First-principles data

| crystal | space group | system | functional | surface energy γ [J m⁻²] |
|---|---|---|---|---|
| Hf9Ta7N24 | Pm | (10-1) surface | r2SCAN meta-GGA | 2.02 |
| HfTh₂Sc₁₅Ca₆O₃₂(1 0 0) surface | Pm | - | r2SCAN meta-GGA | 1.17 |
| Pt₄Si(1 1 6) surface | I4₁/amd | - | r2SCAN meta-GGA | 1.65 |
| LaFe3Pt2 | P6/mmm | (30-31) surface | r2SCAN meta-GGA | 1.52 |
| Al₃LiNa₆Ge₂O₁₂(1 1 0) surface | Pc | - | r2SCAN meta-GGA | 1.14 |
| AlTe₃(0001) surface | P-3m1 | - | r²SCAN+D4 | 0.10 |
| ScSbO₃(10-10) surface | R3m | - | r2SCAN meta-GGA | 0.88 |
| Na₆SeS₅(10-11) surface | P31m | - | r²SCAN+rVV10 | 0.44 |
| Ti2O3 | Immm | (011) surface | r2SCAN meta-GGA | 1.15 |
| NiGeTe(1 0 0) surface | P2₁3 | treated as non-magnetic | r2SCAN meta-GGA | 0.54 |
| Be₁₇Zr₂(10-10) surface | R-3m | - | r²SCAN+rVV10 | 2.96 |
| Be₃ZnSe₄(1 1 0) surface | Pmn2₁ | - | r2SCAN meta-GGA | 0.45 |
| AlPt₂Li(1 0 1) surface | I4/mmm | - | r²SCAN+rVV10 | 1.99 |
| Ba2Sc3Sn2O2 | I4/mmm | (103) surface | r2SCAN meta-GGA | 0.75 |
| ScMo3 | P3m1 | (01-11) surface | r2SCAN meta-GGA | 2.42 |
| LaNiZn | P-62m | (10-12) surface, no spin | DFT (PBEsol) | 1.10 |